optB88-vdW gives the (11-20) surface plane of BaSrZn2Sn2 (P-3m1, #164) (6.9 Å slab) a work function Φ of 3.73 eV.
r2SCAN predicts that the (11-20) surface plane of Ti4AuZnC2 (P-6m2, #187) (6.1 Å slab) has a work function Φ of 3.29 eV.
HISS gives a (0001) film of V2Ru (about 13 Å thick ({111} on the underlying cubic axes), with Nb for the outermost V) a work function Φ of 3.45 eV.
r2SCAN gives the (100) surface plane of Ti5MoCu2 (I4/mmm, #139) (11.1 Å slab) a work function Φ of 4.25 eV.
PBEsol gives the (001) surface plane of CaIrGa4 (Pmma, #51) (13.8 Å slab) a work function Φ of 3.39 eV.
PBEsol gives the (10-10) surface plane of La3PdGa3Ge2 (P-62m, #189) (12.5 Å slab) a work function Φ of 2.63 eV.
BEEF-vdW predicts that the (11-20) surface plane of CoNi (P-6m2, #187) (6.1 Å slab) has a work function Φ of 4.64 eV.
HSE06 gives the (001) surface plane of NiAuSn4 (P2_1/c, #14) (9.9 Å slab) a work function Φ of 4.38 eV.
r²SCAN+SOC gives a 2D sheet of HfNbSn2S8 (Pm, #6) (1 monolayer) a work function Φ of 5.76 eV.
When Nb (bcc, Im-3m) is measured, the work function is 4.36 eV (single crystal, (111) face). r²SCAN+SOC gives the (111) surface plane of Nb (Fd-3m, #227) (15.4 Å slab) a work function Φ of 4.22 eV.
r²SCAN+D3(BJ) gives a 2D sheet of W2ReS3Se3 (Cm, #8) (2-layer) (remark: doubtful) a work function Φ of 3.79 eV.
PBEsol gives the (001) surface of Fe3N2 (Pnma) (5.5 Å film) a work function Φ of 4.93 eV.
r2SCAN gives the (100) surface plane of NbW3Mo6 (P2_1/m, #11) (14.9 Å slab) a work function Φ of 3.52 eV.
PBEsol gives the (101) surface plane of Ir8Pt (I4/mmm, #139) (13.9 Å slab) a work function Φ of 5.37 eV.
LDA predicts that the (101) surface plane of Ta3Mo2Fe (P4/mmm, #123) (9.0 Å slab) (remark: doubtful) has a work function Φ of 3.53 eV.
r2SCAN predicts that the (110) surface plane of Fe2PtPdNi2 (P4/mmm, #123) (11.1 Å slab) has a work function Φ of 4.75 eV.
HSEsol predicts that the (10-10) surface plane of ScPtNiGa (P6_3mc, #186) (14.4 Å slab) has a work function Φ of 3.97 eV.
r2SCAN gives the (11-20) surface plane of CaVGe3 (P6_3/mmc, #194) (6.1 Å slab) (remark: doubtful: the cells may be in different spin or electronic states, so their differences needn't come from the stated change) a work function Φ of 4.60 eV.
HSE06 gives a thin (11-20)-oriented layer of BaMgAu2 (~14 Å thick, indexed on the ordered crystal's axes) a work function Φ of 3.11 eV.
HSE06 gives the (110) surface plane of Hf2TiNi (P4/mmm, #123) (6.6 Å slab) a work function Φ of 3.88 eV.
HSE12s gives a thin (110)-oriented layer of RuNi2Cu2Al5 (~8 Å thick, indexed on the ordered crystal's axes) a work function Φ of 4.78 eV.
HSE06 gives the (110) surface of V8Au (I4/mmm) (18.8 Å film) a work function Φ of 4.63 eV.
r2SCAN predicts that a thin (100)-oriented layer of LaPdSb2 (t ≈ 9 Å, outermost Sb atoms replaced with As) has a work function Φ of 3.67 eV.
LDA predicts that the (110) surface plane of TiNb2Mo (F-43m, #216) (6.8 Å slab) has a work function Φ of 4.37 eV.
HISS gives a (10-10) film of Hf2Co3Ge (about 9 Å thick (on the ordered crystal's own axes)) a work function Φ of 4.00 eV.
PBEsol predicts that a thin (11-20)-oriented layer of LaScSe2 (roughly 12 angstroms thick, using the ordered phase's crystallographic axes, outermost lanthanum atoms replaced by samarium) has a work function Φ of 2.88 eV.
optB86b-vdW predicts that the (100) surface plane of Cu2ZnAl2 (Pmmn, #59) (8.1 Å slab) has a work function Φ of 4.69 eV.
PBEsol predicts that a thin (010)-oriented layer of MoCr (~11 Å slab cut parallel to {110} of the cubic parent structure, with Ta occupying the outermost Cr sites) has a work function Φ of 5.08 eV.
r²SCAN+D3(BJ)+SOC gives a neutral sulfur-on-selenium antisite defect (S_Se) (site 2 of 5) in a sheet of Hf2TaSSe5 (27-site supercell) a work function Φ of 4.95 eV.
HSE06 predicts that a (0001) film of NbRu3 (about 9 Å thick, with Pt for the outermost Ru) has a work function Φ of 5.23 eV.
PBEsol predicts that the (010) surface of CoNi2Te2 (Ibam) (10.4 Å film) has a work function Φ of 4.33 eV.
PBEsol predicts that the (100) surface plane of La2Pd2Sn (P4/mbm, #127) (3.9 Å slab) has a work function Φ of 2.72 eV.